## Sn2GeTe2Se4, 2D sheet
r²SCAN results
D(E) averaged from about 0.4 eV below to about 0.4 eV above EF: 0.271 states/eV per atom

## mackinawite (FeS) (space group P4/nmm), Sb substituting for Fe (Sb_Fe), 1 in 16
rVV10 results
remark: doubtful: the cells may be in different spin or electronic states, so their differences needn't come from the stated change
D(E) averaged from about 0.4 eV below to about 0.4 eV above EF: 0.593 states/eV per atom